compound  system  theory  remark  average Bader charge of the cations in cation plane 1 [e]  average Bader charge of the cations in cation plane 2 [e]  average Bader charge of the cations in cation plane 3 [e]  average Bader charge of the cations in cation plane 4 [e]  average Bader charge of the cations in cation plane 5 [e]  average Bader charge of the cations in cation plane 6 [e]
short-circuited Pt(111)/wurtzite Al0.67Sc0.33N(0001)/Pt(111) capacitor  8 cation planes thick, ordered alloy with zigzag chains of the rarer cation, fcc Pt strained to fit the film, abrupt single-domain model, polarized from bottom to top, with one added N atom in the top electrode, one per 55 Å², neutral cell, planes counted from the interface that the polarization points away from  r2SCAN+rVV10  not checked against measurements  2.23  2.23  2.23  2.23  2.23  2.23
a shorted capacitor of polar (Pca21) Hf0.5Zr0.5O2 (001) between Mo(110) electrodes  8 cation planes thick, ordered alloy, bcc Mo strained to fit the film, abrupt single-domain model, polarization counted from cubic fluorite, polarized from bottom to top, with one added H atom between cation planes 4 and 5 from the bottom, one per 79 Å², neutral cell, planes counted from the interface that the polarization points away from  r2SCAN+rVV10  not checked against measurements  2.43  2.67  2.67  2.67  2.67  2.67
polar Pca2_1 Hf0.5Zr0.5O2(001) slab between the (110) faces of two tungsten electrodes shorted together  8 cation planes thick, ordered alloy, bcc W strained to fit the film, abrupt single-domain model, polarization counted from cubic fluorite, polarized from bottom to top, with one added O atom between cation planes 3 and 4 from the bottom, one per 79 Å², neutral cell, planes counted from the interface that the polarization points away from  r2SCAN+rVV10  not checked against measurements  2.45  2.67  2.66  2.67  2.67  2.67